{"formula": "Zn2SnO4 (P4122) with Ce replacing 6.25% of the Zn atoms, i.e. 1.5×10²¹ Ce atoms per cm³", "case": "dopants neutral and periodically repeated, 4-fold coordinated by O, cell held at the undoped r2SCAN lattice, Wyckoff site symmetry 2", "xc": "r2SCAN", "remark": "not checked against measurements", "average relative change in lattice parameter for an unconstrained cell [%]": 1.054, "relative c-axis expansion expected on cell optimization [%]": 1.121, "in-plane lattice strain (⊥ c) on relaxing the cell [%]": 1.020, "dopant-induced linear strain normalized to dopant density [Å^3]": 6.83, "calculated band gap change due to dopant-induced lattice strain alone [eV]": -0.133}
{"formula": "amorphous-phase Ta3N5", "case": "one H2 molecule, at one cell's bottleneck, in a ring of 4 Ta and 4 N atoms, centred 1.9 Å from the nearest atom of the undisturbed glass, closest contact H to N 1.90 Å, at the transition state", "xc": "r²SCAN+rVV10", "remark": "a learned potential made the glass; bonds of the glass change; for the intact gas, which may also react with the glass", "rigid-host harmonic ω_max of the guest [cm⁻¹]": 3810, "harmonic vibrational frequency of the guest's 2nd highest mode with the glass atoms frozen [cm⁻¹]": 1310, "3rd largest harmonic wavenumber of the guest species with the host immobilized [cm⁻¹]": 1090, "4th highest guest harmonic frequency in the frozen-host approximation [cm⁻¹]": 690, "5th highest guest harmonic frequency in the frozen-host approximation [cm⁻¹]": 490}
{"formula": "In-Zn-O in the amorphous phase (In:Zn at. ratio 2:1)", "case": "O atom (neighbours In at 2.07 Å (which has 6 O), In at 2.09 Å (5 O), In at 2.11 Å (6 O)), undefected host, quenched structure no. 2, broadening width 1 eV, energies corrected to reproduce the experimental peak in ZnO", "xc": "r²SCAN with half a core hole", "remark": "not checked against measurements; a learned potential made the glass", "maximum cross-section σ_max of the 1st of 3 O K-edge absorption peaks [Mb]": 0.88, "cross section at the 2nd of 3 maxima in the O K-edge NEXAFS [Mb]": 0.80, "maximum cross-section of the 3rd of 3 peaks in the O K-edge absorption spectrum [Mb]": 0.94}
{"formula": "the gas-phase silylation WBr5 + SiH2Cl2 → W(SiHCl2)Br4 + HBr", "xc": "r²SCAN-D4//ωB97X-D3(BJ)", "remark": "not checked against measurements; strong spin-orbit coupling is left out; an atom bridges the metal and another atom in the product", "enthalpy of reaction at 298 K [kJ mol⁻¹]": 73.0}
{"formula": "reaction Ti(N(CH3)2)3(Cp)* + H* → Ti(N(CH3)2)2(Cp)* + HN(CH3)2* on Si-terminated C54-TiSi2(111) precovered with 13.2 H per nm²", "case": "in-plane cell area 1.82 nm²", "xc": "rev-vdW-DF2", "remark": "this method missed its lab check on clean surfaces' barriers; the surface itself rearranges; the layer rearranges into a lower form than its reference; the layer has a lower arrangement that the search missed; the barrier may be too high, as the path starts above the reactants' lowest state; the layer rearranges into a higher form than its reference, and a lower one may exist; the search may have missed a lower arrangement of the layer; may include a further rebuilding of the surface; the barrier may be too low, as DFT didn't follow the whole path; a lower path may have been missed; DFT didn't follow the whole path", "E_act vs. separately adsorbed reactants [eV]": 3.09}
{"formula": "zinc-blende GaAs", "sg": "F-43m", "case": "Bi on Ga's site, net spin 0 μB at charge +2 and 1 μB at charge +1", "xc": "DD-r²SCAN", "mass-weighted structural difference ΔQ = (Σ m_i ΔR_i²)^½ between charge states +2 and +1 [amu^½ Å]": 1.50, "largest atom displacement on changing charge state, +2/+1 [angstrom]": 0.06}
{"formula": "In-Zn-O in the amorphous phase (In:Zn at. ratio 1:5)", "case": "Zn atom (bonded to 4 O; 3.86 Å from the defect) at an O vacancy holding one H (charge -1; as H on metal; the missing O was bonded to 4 Zn; nearest metals Zn at 1.9 Å, Zn at 1.9 Å, Zn at 2.0 Å, Zn at 2.5 Å and In at 3.0 Å)", "xc": "LAK on r²SCAN geometries", "remark": "such values missed their lab check; a learned potential made the glass; it may ionize in a larger cell; metals trap two of the electrons, and in HSE06 such forms are almost never as stable as charge +1", "nuclear quadrupole coupling constant C_Q of ⁶⁷Zn [MHz]": 35.1}
{"formula": "AlN(10-10), with one OH on each top Al and one H on each top N", "case": "etch step *NH + HI(g) → I (held as an anion, near the surface but with no covalent bond to it) + *NH-H (HI splitting its H-I bond), 0.93 nm² cell", "xc": "r²SCAN+rVV10", "remark": "the surface is metastable, as it has a lower form", "slab HOMO energy vs. vacuum before the reaction step [eV]": -6.95, "vacuum-referenced lowest unoccupied eigenvalue of the slab prior to the step [eV]": -1.85}
{"formula": "NbN", "sg": "P-6m2", "case": "C trapped at a vacancy of N, C next to 6 Nb and 2 N", "xc": "r2SCAN", "minimum C-Nb distance [angstrom]": 2.24, "minimum C-N distance [angstrom]": 2.91, "C offset from the closest perfect-lattice N position (a vacancy) [angstrom]": 0.00}
{"formula": "adsorbate-free W(110)", "case": "surface W atom (bonded to 10 W, and to O and C of the adsorbate; 0.1 Å above the adsorbate-free surface's top heavy atom; one of 2 alike) beside intact adsorbed tricarbonyl(1,3-cyclohexadiene)ruthenium, coverage = 0.88/nm2", "xc": "PBEsol ΔSCF on r²SCAN+rVV10 geometries", "remark": "its lab check passed, but had no case like this; partly dissociated, with a bond stretched by over 18%", "binding energy of the W 4f7/2 photoemission line (zero at the Fermi level, calibrated using one measured line) [eV]": 31.57, "E_B(W 4f7/2) − E_B(substrate W 4f7/2) [eV]": 0.18}
{"formula": "Ga-Zn-O in the amorphous phase (Ga:Zn at. ratio 2:1)", "case": "Zn atom (bonded to 4 O and 1 H; to 4 O without the defect; 2.19 Å from the defect) at an O vacancy with one H 2.3 Å away (charge -1; as H on metal; the missing O was bonded to 2 Ga and 1 Zn; the metals nearest to the vacant site are Zn at 1.2 Å, Ga at 1.7 Å, Ga at 2.5 Å, Ga at 3.0 Å and Ga at 3.1 Å)", "xc": "HSE06 on r²SCAN geometries", "remark": "such values missed their lab check; a learned potential made the glass; metals trap two of the electrons", "nuclear quadrupole coupling constant C_Q of ⁶⁷Zn [MHz]": -19.8}
{"formula": "O interstitial close to the Si(110)/SiO2 interface", "case": "1.2 Å into the Si from interface 2, bonded to 2 Si at charge 0, bonded to 2 Si at charge -2", "xc": "HSE06", "remark": "one site in one model; one charge is only metastable; its rebonding leaves an atom further out short of a bond; this method missed its lab check; includes rebonding", "mass-weighted atomic displacement on charge capture or emission, ΔQ (0/-2) [amu^½ Å]": 11.6}
{"formula": "a-SiCN:H with 21 at.% H (modeled as Si46N32C26H28)", "case": "reaction Si-C + H2 → Si-H + H-C of one molecule with one Si-C bond, once the molecule has reacted with one 1.91 Å bond taken as typical, where the attacked silicon was bonded to 2 N and 2 C and the departing carbon to 1 H and 3 Si, making angles of 97°, 112° and 127° with the bond", "xc": "r²SCAN+rVV10", "remark": "the glass is a bond-switching model", "interatomic distance from the attacked Si center to the leaving-group C [angstrom]": 2.96, "internuclear distance r between the target silicon and the molecule's hydrogen atom that attacks it [angstrom]": 1.47, "H–H separation between the attacking and transferring atoms of the molecule [angstrom]": 1.96, "distance between the leaving C and the transferred H [angstrom]": 1.08}
{"formula": "bare amorphous InGaZnO4", "case": "band of the Ga-C stretch of CH3 bonded to Ga (one mode per cell) at the reacting site after the step AlMe2* → AlMe* + Me* (earlier: AlMe3 monomer dissociates at its bond to Me), 1.2 nm² cell", "xc": "PBEsol", "remark": "such values missed their lab check in r2SCAN+rVV10; one small patch, and a learned potential made the glass; the product may have lower forms", "harmonic frequency [cm⁻¹]": 589}
{"formula": "NH-terminated TiN(111) (1 ML of NH on the sites of the next N layer)", "case": "Si atom (in SiH3; bonded to 3 H, and to N of the surface) of the adsorbed product of the step N-H* + SiH3(NiPr2) → N-SiH3* + HNiPr2, coverage = 1.08/nm2", "xc": "r²SCAN ΔSCF on r²SCAN+rVV10 geometries", "remark": "not checked against measurements; an idealized termination; the product may have lower forms; the hole is probably overscreened in this small cell", "Si 2p3/2 CLS (reference: Si bonded to 3 H and N in SiH3(NiPr2) gas, WF of the adsorbate-free surface added) [eV]": -2.91, "final-state (screening) part of the Si 2p3/2 shift (relative to Si bonded to 3 H and N in gaseous SiH3(NiPr2), after adding the adsorbate-free surface's work function) [eV]": -2.08}
{"formula": "surface reaction H2* + F* → HF* + H* on the Al/Ru-terminated RuAl(110) surface", "xc": "RPBE//rev-vdW-DF2", "remark": "not checked against measurements", "ΔE of reaction with adsorbates at infinite separation [eV]": 0.48}